{"compound": "hydrogen-passivated (2×1) reconstruction of the silicon (001) surface, outside the reaction site", "system": "reaction SiH3CH3(g) → SiH3* + CH3* (dissociative adsorption) at the two atoms of one dimer (bare Ge and bare Ge), 2.36 nm² slab cell", "method": "HSE06-D3(BJ)//r2SCAN+rVV10", "remark": "not checked against measurements", "adsorption energy before reaction (negative if bound) [eV]": -0.60, "reaction energy (from the separated reactants to the product) [eV]": -1.87}
{"compound": "α-quartz SiO2", "space_group": "P3221", "system": "Pb on Si's site, net spin 0 μB at charge 0 and 1 μB at charge -1", "method": "r2SCAN + one-dimensional multiphonon theory with HSE06 coupling", "remark": "other routes probably dominate; such values missed their lab check badly, and real capture can be far faster", "direct multiphonon capture cross-section at 300 K (hole capture at charge -1) [cm²]": 5.9e-21}